DFT results

crystal, space group, system, functional, volume [Å³ per atom]
Cd4MgHgSe4Te2, Pmn21, 2 + 2 superlattice, HSE06, 31
VCoIrSi3, R3m, 1 + 1 superlattice, PBEsol, 14
TaNbS4, "P-3m1, trigonal", 4 + 4 superlattice, r2SCAN+D3(BJ), 19
MgHfZrIn, "Pmma, orthorhombic", 1 + 1 superlattice, r2SCAN, 22
Ca2MgBeSb2H2, "P3m1, trigonal", 1 + 1 superlattice, r2SCAN, 20
AuInGeSe4, "I-4, tetragonal", -, SevenNet-l3i5 (machine-learned potential), 27
LiCoIrSi, "P3m1, trigonal", 3 + 3 superlattice, PBEsol, 11
HfZrI4Cl2, "C2, monoclinic", 1 + 1 superlattice, r2SCAN+D3(BJ), 35